Calculated properties

crystal, symmetry, case, theory, "distance from the Hf atom to its nearest neighbour, Si (charge +2) [Å]", displacement of the Hf atom from the lattice site (charge +2) [Å], "distance from the Hf atom to its nearest neighbour, Si (charge +1) [Å]", displacement of the Hf atom from the lattice site (charge +1) [Å], "distance from the Hf atom to its nearest neighbour, Si (charge 0) [Å]", displacement of the Hf atom from the lattice site (charge 0) [Å]
diamond cubic Si, Fd-3m, Hf on Si's site, HSE06, 2.60, 0.87, 2.56, 0.82, 2.52, 0.87